1. monoclinic ordered Zr0.5Ti1.5VC3 in C2/m, No. 12, Fe on the vanadium site (Fe_V), 1/6 substitution: DFT-PBEsol substitution energy E_sub 2.62 eV
2. theta-tantalum mononitride, Ba on the Ta site (Ba_Ta), 1/18 substitution: optB88-vdW (remark: doubtful: it includes the strain energy of another functional's geometry) substitution energy E_sub 8.44 eV
3. tetragonal Li8N2Te in I41md, No. 109, P on the N site (P_N), 1/8 substitution: MS-PBEl (remark: doubtful: it includes the strain energy of another functional's geometry) substitution energy E_sub -0.74 eV
4. tetragonal Ca4BiTe2Br in I4/mmm, No. 139, Sb on the Te site (Sb_Te), 1/10 substitution: MACE-MPA-0+D3(BJ) (machine-learned potential) substitution energy E_sub 1.34 eV
5. monoclinic Ta3W12Mo in C2/m, No. 12, Zr on the W site (Zr_W) (site 5 of 6), 1/36 substitution: r2SCAN+D3(BJ)+SOC (remark: doubtful: it includes the strain energy of another functional's geometry) substitution energy E_sub 0.91 eV
6. enargite-type copper(I) tetrathiophosphate, Mn on the Cu site (Mn_Cu) (site 1 of 2), 1/12 substitution: DFT-PBEsol substitution energy E_sub 0.59 eV
7. eta-carbide-type Ti4Cu2O, Ge on the Cu site (Ge_Cu), 1/8 substitution: MACE-MPA-0 (machine-learned potential) substitution energy E_sub -0.84 eV
8. tetragonal HfCuSn in I4/mmm, No. 139, Bi on the Sn site (Bi_Sn), 1/10 substitution: DFT (LDA) (remark: doubtful: it includes the strain energy of another functional's geometry) substitution energy E_sub 0.76 eV
9. trigonal ordered InP0.25As0.25Sb0.5 in P3m1, No. 156, Bi on the As site (Bi_As), 1/4 substitution: DFT-PBEsol substitution energy E_sub 0.64 eV
10. cubic Hf2Ir in Fd-3m, No. 227, Nb on the Hf site (Nb_Hf) (6-fold site), 1/16 substitution: DFT-r2SCAN substitution energy E_sub 0.66 eV
11. tetragonal ytterbium nickel borocarbide in I4/mmm, No. 139, P on the C site (P_C), 1/5 substitution: DFT-PBEsol substitution energy E_sub 1.02 eV
12. powellite (calcium molybdenum oxide), Sn on the Ca site (Sn_Ca), 1/4 substitution: DFT-PBEsol substitution energy E_sub 4.90 eV
13. delta-Al3Ni2 in P-3m1, No. 164, Sb on the Al site (Sb_Al) (6-fold site), 1/18 substitution: PET-OMat-S (machine-learned potential) substitution energy E_sub 1.43 eV
14. LaIrPtGa2 in Cmme, Au substituting for Pt, 1 in 6: MS-B86bl (remark: doubtful: it includes the strain energy of another functional's geometry) substitution energy E_sub 0.71 eV
15. orthorhombic ordered Mg0.25Cd0.75Te in Pmm2, No. 25, Mn on the Cd site (Mn_Cd) (site 1 of 2), 1/12 substitution: DFT (LDA) (remark: doubtful: it includes the strain energy of another functional's geometry) substitution energy E_sub 1.41 eV
16. chalcostibite copper antimony disulphide, In on the Cu site (In_Cu), 1/8 substitution: DFT-PBEsol substitution energy E_sub 0.97 eV
17. Ta2AlC MAX phase, In on the Ta site (In_Ta), 1/16 substitution: vdW-DF-cx (remark: doubtful: it includes the strain energy of another functional's geometry) substitution energy E_sub 3.63 eV
18. tetragonal Ta4FeCu in P4/mcc, No. 124, Al on the Fe site (Al_Fe), 1/4 substitution: WC (remark: doubtful: it includes the strain energy of another functional's geometry) substitution energy E_sub 0.05 eV
19. monoclinic Hf3Co2Ni4Si6 in C2/m, No. 12, Zn on the Ni site (Zn_Ni) (site 1 of 2), 1/12 substitution: DFT-r2SCAN substitution energy E_sub 1.63 eV
20. trigonal Sr3Ag2Zn2P4 in P-3m1, No. 164, Sb on the P site (Sb_P) (3-fold site), 1/12 substitution: PET-OMAD-S (machine-learned potential) substitution energy E_sub 0.66 eV
21. orthorhombic Si4C in Imm2, No. 44, As on the Si site (As_Si) (site 2 of 5), 1/40 substitution: PET-OMAD-S (machine-learned potential) substitution energy E_sub 1.33 eV
22. orthorhombic Ti4Pt3NiGe4 in Amm2, No. 38, Sb on the Ge site (Sb_Ge) (next to 4 Pt), 1/8 substitution: AM05 (remark: doubtful: it includes the strain energy of another functional's geometry) substitution energy E_sub 0.84 eV
23. hexagonal Cu10Sn3 in P63/m, No. 176, Mn on the Cu site (Mn_Cu) (site 1 of 4), 1/20 substitution: DFT-r2SCAN substitution energy E_sub 0.11 eV
24. ThMn12 in I4/mmm, Mo substituting for Mn (14-fold site), 1 in 24: SevenNet-l3i5 (machine-learned potential) substitution energy E_sub 0.27 eV
25. SbBO3, Ti on the Sb site (Ti_Sb) in a sheet, 1/6 substitution: DFT-r2SCAN substitution energy E_sub -3.16 eV
26. monoclinic lanthanum(III) tungstate in C2/c, No. 15, Cd on the La site (Cd_La), 1/4 substitution: vdW-DF2 (remark: doubtful: it includes the strain energy of another functional's geometry) substitution energy E_sub 9.21 eV
27. sulphotsumoite (Bi3Te2S), Cl on the Te site (Cl_Te) (6-fold site), 1/12 substitution: r2SCAN+D3(BJ) substitution energy E_sub -0.54 eV
28. AuIn2 in Fm-3m, Rh substituting for In, 1 in 16: MS-B86bl (remark: doubtful: it includes the strain energy of another functional's geometry) substitution energy E_sub 1.37 eV
29. NaCl-type hafnium monocarbide, Rh on the Hf site (Rh_Hf), 1/16 substitution: DFT-PBEsol substitution energy E_sub 4.48 eV
30. tetragonal TaRuPd2 in P4/mmm, No. 123, Mn on the Ru site (Mn_Ru), 1/8 substitution: DFT-PBEsol substitution energy E_sub 0.26 eV
31. Ba2CaAl2As4 in P-1, Sn substituting for Al, 1 in 8: DFT-r2SCAN (remark: doubtful) substitution energy E_sub 1.62 eV
32. B8 magnesium telluride, Y on the Mg site (Y_Mg), 1/18 substitution: MACE-MPA-0 (machine-learned potential) substitution energy E_sub -1.61 eV